DFT results

Sn$_{4}$Se$_{4}$S in #8
functional: revTPSS
remark: doubtful: it includes the strain energy of another functional's geometry
enthalpy of mixing ΔH$_{mix}$ from the I4/m end members Sn$_{4}$S$_{5}$ and Sn$_{4}$Se$_{5}$: 2.677 meV per atom

Mn2Fe4PdNi5 in P2/m, neutral Mn-on-Ni antisite (next to 4 Fe, 4 Mn, 2 Ni and 2 Pd), 24-atom cell, from the pure elements
functional: optPBE-vdW
remark: doubtful: it includes the strain energy of another functional's geometry
ΔE$_{f}$: -0.1 eV